First-principles data

Within HSE06, a (110)-cut slab of I2 Pb3 S2 (about 12 Å thick (on the ordered crystal's own axes), with Sr for the outermost Pb) is found to have a theoretical band gap of 2.43 eV.
Au1 Ni1 Pd1 Sn2 (11-20) (space group P3m1, trigonal) (4.4 Å film) was studied in r²SCAN, where its theoretical band gap equals 0.00 eV.